First-principles data

Q: What does PBEsol give for RuSTe [#8]?
A: The lattice constant a is 18.63 Å, the lattice constant b is 3.707 Å, the lattice constant c is 5.138 Å, the density is 7.324 g/cm³, the mean distance to the nearest neighbour is 2.402 Å and the β of the conventional cell is 91.03 °.

Q: What does r2SCAN give for PtTaSi2 [#123]?
A: The density of states within about 0.2 eV of the Fermi level is 0.496 states/eV per atom and the mean Fermi velocity is 5.242 10⁵ m/s.

Task: estimate the PBE result for ordered Sr0.5Ca0.5MgH4 [#164] (on the lattice of SrMg2FeH8).
Answer: mean distance to the nearest neighbour 1.940 Å and mean distance from the Ca site to its 6 nearest neighbours 2.036 Å

Q: What does r2SCAN give for Al6N5P [P3m1]?
A: The volume is 11.7 Å³ per atom.

Q: What does PET-OMat-S (machine-learned potential) give for GaInCdSe4 [#82]?
A: The volume is 28.5 Å³ per atom.

Q: What does PBEsol give for Al3PAs2 [#44] (at 1.5 GPa)?
A: The lowest optical phonon at the zone centre (negative if imaginary) is 89.54 cm⁻¹.

Q: What does GFN1-xTB (tight binding) give for GeSi5N8 [Pm] (-1.5% biaxial strain in the (001) plane)?
A: The mean electron mass is 0.83 electron masses.

Q: What does PBEsol give for Ti3NbC2Si2 [#25] (+1% biaxial strain in the (010) plane) (remark: doubtful)?
A: The shortest distance from Si to its first shell of neighbours is 2.628 Å and the longest distance from Si to its first shell of neighbours is 2.992 Å.